First-principles data

Sb8Se3S9 [P-1], Te on Sb's site, site 2i at 0.05 0.47 0.35 | r2SCAN+rVV10 with HSE06 band edges | transition level above valence band (+1/-1) 0.95 eV | transition level below conduction band (+1/-1) 0.73 eV
beta-NaFeO2-type magnesium silicon nitride, (010) facet, N termination above MgSi | DFT (r2SCAN) | filled surface states above valence top 0.19 eV | empty surface states below conduction bottom 0.97 eV | tensile surface stress averaged over directions -0.4 N/m
NaAu(IO3)4 [P1], Au vacancy | r2SCAN with HSE06 band edges (remark: further charges may be stable) | transition level above valence band (+3/+1) 0.70 eV | transition level below conduction band (+3/+1) 2.90 eV | transition level above valence band (+1/-1) 2.24 eV | transition level below conduction band (+1/-1) 1.36 eV | transition level above valence band (-1/-3) 2.47 eV | transition level below conduction band (-1/-3) 1.13 eV
Tb3WO6(BO3) [P63], N on O's site, site 6c at 0.13 0.62 0.22 | r2SCAN with HSE06 band edges | zero phonon line (electron capture at charge 0) 2.89 eV | relaxation energy (electron capture at charge 0) 1.31 eV | mean phonon energy (electron capture at charge 0) 53 meV | lower bound on the Huang Rhys factor (electron capture at charge 0) 24.6 | classical barrier to nonradiative capture (electron capture at charge 0) 0.48 eV | emission peak if radiative (electron capture at charge 0) 1.58 eV
NiCo2Te6 [P-31m] | r2SCAN+rVV10 | exfoliation energy 36.8 meV/Å² | exfoliation energy 153 meV/atom | layer states at Fermi level 0.38 per eV per atom | layer work function 5.09 eV | layer thickness between outermost nuclei 2.89 Å
double perovskite MoZnBa2O6, (100) facet, half a plane of Ba termination above O | DFT (r2SCAN) | outer atoms move out from slab middle (Ba) -0.28 Å
tetragonal RhTi2 [I4/mmm], (101) facet, Ti termination above Rh | DFT (r2SCAN) | outer atoms move out from slab middle (Ti) -0.08 Å
Pd5GaP [P4/mmm], (100) surface, ending in half a plane of Pd2Ga over Pd3P | DFT (r2SCAN) | work function 4.52 eV